Simulation summary

RuO₂* → RuO* + O* on Ru(0001) precovered with 3.9 C/nm², A = 1.02 nm² by harmonic transition-state theory on r2SCAN+rVV10//rev-vdW-DF2 (remark: the same calculation in rev-vdW-DF2 missed its lab check on clean surfaces' barriers; the search may have missed a lower arrangement of the layer; any barrier to entering the layer is left out) -> log10(sr) at 300 °C, with sr the reactive sticking coefficient without blocking by the layer 0.0
the reaction Mo((CH3)3CN)2(N(CH3)2)2* → Mo((CH3)3CN)2(N(CH3)2)* + N(CH3)2* on Mo(110) precovered with 1.1 (CH3)3CN per nm², 1.75 nm² cell by harmonic transition-state theory on optB88-vdW//rev-vdW-DF2 (remark: the same calculation in rev-vdW-DF2 missed its lab check on clean surfaces' barriers; the barrier may be far too high, as the top wasn't joined to the reactant; no saddle, as the path falls straight to the products; may be too fast, as any rise to the separated fragments isn't counted) -> log10(sr) at 300 °C, with sr the reactive sticking coefficient without blocking by the layer 0.0